Simulation summary

| crystal | symmetry | case | theory | remark | result |
|---|---|---|---|---|---|
| aqueous [WO$_{2}$Cl$_{2}$(OH)(H$_{2}$O)]⁻ ion | - | distorted octahedral, singlet | ωB97M-V/SMD//B3LYP-D4 with no outer waters | - | partial charge on W from IAO population analysis 1.88 e; average IAO charge per Cl ligand -0.59 e; intrinsic atomic orbital (IAO) charge of the hydroxo ligand -0.43 e; average IAO charge per oxo ligand -0.69 e; intrinsic atomic orbital (IAO) charge of the aqua ligand 0.11 e; most positive H atomic charge (IAO) 0.432 e |
| copper | Fm$\bar{3}$m, cubic | substitutional V on the Cu site at the maximum of the generalized stacking fault energy (GSFE) curve for 1/6[11$\bar{2}$] slip on the (111) plane | r2SCAN meta-GGA | not checked against measurements | E$_{seg}$ at the site nearest the fault plane, negative for binding -0.021 eV; change in fault energy per 1% of sites, estimated for a dilute random solid solution -1.0 mJ/m² |
| trigonal lithium niobate | - | substitutional chlorine on the oxygen site | HSE06 hybrid DFT | a further charge may be stable; this method missed its lab check | max. stable charge state q 1 e; lowest value of q among the stable charge states 0.00 e |
| Zn adatom on free-standing single-layer hexagonal BN with a four-atom vacancy (one N plus its three nearest neighbours) and 6 O-substituted rim atoms | - | - | HSE06+rVV10 on r²SCAN+rVV10 geometries | the same calculation in r2SCAN+rVV10 missed its lab check | maximum binding energy over all sites, relative to the free atom (positive = bound) 0.18 eV; saddle-point energy for passing through, measured from the free-atom limit 1.17 eV; energy at the most stable site relative to an adatom on the pristine sheet -0.04 eV; energy change from an adatom on the pristine sheet to the transition state for crossing the sheet 1.31 eV |
| O$_{3}$(ads) → O$_{2}$(ads) + O(ads) on MeCp-covered Ir(111) (1.2 MeCp/nm²) | - | 1.61 nm² cell | harmonic transition-state theory on RPBE//rev-vdW-DF2 | an adsorbed state may be short-lived; it may split as it lands; no saddle, as the path falls straight to the products | log10 k$_{fwd}$ (s⁻¹) at 200 °C 11.5; log10 k$_{fwd}$ (s⁻¹) at 300 °C 11.6; log10 k$_{fwd}$ (s⁻¹) at 400 °C 11.6 |
| V3B2 | P4/mbm | (001) top surface, current in that plane and perpendicular to [100], single crystal with fully diffuse surfaces | r²SCAN + a Boltzmann size-effect model | not checked against measurements; its bulk resistivity comes from a calculation that missed its lab check | square-wire resistivity at 295 K and 5 nm linewidth 57.3 μΩ·cm; square-wire resistivity at 295 K and 10 nm linewidth 34.2 μΩ·cm; square-wire resistivity at 295 K and 20 nm linewidth 22.6 μΩ·cm |
| gas-phase CoF(CO) fragmenting into Co(CO) and atomic fluorine | - | - | CCSD(T)//ωB97X-D3(BJ) | not checked against measurements | ΔE$_{diss}$(0 K) 5.57 eV |
| amorphous In-Ga-Zn-O (In:Ga:Zn = 1:1:4) | - | O atom (bonded to 1 In, 1 Ga and 1 Zn at 1.83 to 2.18 Å), defect-free, quenched sample 2 | LAK on r²SCAN geometries | such values missed their lab check; a learned potential made the glass | ¹⁷O quadrupolar coupling constant C_Q 4.80 MHz |
| fluorine-passivated α-Al$_{2}$O$_{3}$(0001) with 15.3 fluorine atoms per nm² | - | ligand transfer F* + BCl3 → Cl* + BFCl2, which hands Cl to a top Al atom (originally bonded to 3 O and 3 F; already with 1 Cl in place of as many F), 1.37 nm² cell | transition-state theory on HSE06-D3(BJ)//r²SCAN+rVV10 | r2SCAN+rVV10 missed its lab check on barriers; a surface atom is also pulled from its site; the products lie above the transition state | log10 of the surface reaction rate constant in s⁻¹ at 150 °C, from the adsorbed state -15.8; log10 of the surface reaction rate constant in s⁻¹ at 250 °C, from the adsorbed state -10.3; log10 of the surface reaction rate constant in s⁻¹ at 350 °C, from the adsorbed state -6.6 |
| dimerized (100) surface of Si$_{0.5}$Ge$_{0.5}$ with (2×1) periodicity and one hydrogen atom adsorbed on each dimer atom | - | C atom (in C2H6Ga; bonded to 3 H and Ga; one of 2 alike) of reacted GaMe3 (split into C2H6Ga (on Ge) and CH3 (on Si)), coverage 0.82 per nm² | HSE06 ΔSCF on r²SCAN+rVV10 geometries | its lab check passed, but had no case like this; one random arrangement of the alloy; other products may be lower | C 1s binding energy (referenced to the vacuum level of the adsorbate-free surface, calibrated to one measured line) 288.66 eV |
| B-tantalum pentoxide | - | substitutional bismuth on the tantalum site | DD-RSH-CAM | the carriers may be the host's own; a charge may not be stable | max. stable charge state q 2 e |
| molybdenum pentafluoride | C2/m, monoclinic | - | optB88-vdW//rev-vdW-DF2 | has imaginary modes; open d shells are described poorly without a U; only collinear orders in a small cell were searched | net magnetisation per formula unit 0.00 μ_B; largest atom-resolved magnetic moment 0.72 μ_B |
| loss of one Br atom from adsorbed MoO$_{2}$Br$_{2}$ to the Mo(110) surface, leaving MoO$_{2}$Br* and Br*, at a NH precoverage of 10.7 per nm² | - | 1.12 nm² cell | optB88-vdW//rev-vdW-DF2 | the same calculation in rev-vdW-DF2 missed its lab check on clean surfaces' barriers; the barrier may be far too high, as the path may not begin at the reactant's lowest pose; the saddle has no imaginary mode on a rigid slab; the layer rearranges into a higher form than its reference, and a lower one may exist | apparent activation barrier, referenced to the gas-phase reactant -1.91 eV; transition-state energy relative to that on the clean surface, both referenced to the gas phase 3.21 eV |
| Ge–O bond breaking by HF(aq) in the oxide of SiGe modeled as a Ge(OH)$_{3}$-OSi(OH)$_{3}$ cluster | - | 3 further explicit waters, etchant at 1 mol/L, associative path | r²SCAN-D4/SMD//B3LYP-D4 | this method missed its lab check | Gibbs energy of activation at 25 °C taken as the largest increase from the reactants or any preceding minimum 23.3 kJ mol⁻¹; lg(k/s⁻¹) per bond from Eyring theory at 25 °C and c(etchant) = 1 mol/L 8.7 |
| (101) surface of α-cristobalite SiO$_{2}$ with a single-silanol density of 4.9 nm⁻² | - | N atom (in C7H19HfN2O; bonded to 2 C and Hf; one of 2 alike) of the adsorbed product of the step O-Hf(NEtMe)3* + MeOH → O-Hf(NEtMe)2(OMe)* + HNEtMe (earlier: Hf(NEtMe)4 binds at O-H and loses NEtMe as HNEtMe), coverage 0.61 per nm² | PBEsol ΔSCF on r²SCAN+rVV10 geometries | not checked against measurements; the product may have lower forms | ΔBE(N 1s) relative to N bonded to 2 C and 1 Hf in Hf(NEtMe)4(g) -0.15 eV |
| Σ37 (610)[001] symmetric tilt grain boundary in CsCl-type IrAl | - | - | PBEsol+SOC + Landauer transport | the same calculation in r2SCAN missed its lab check on pure metals' clean boundaries | Sharvin-corrected specific resistance 4.70 fΩ m²; average probability of electron reflection 60.1 %; area-normalized Landauer conductance 0.1277 ×10¹⁵ S/m² |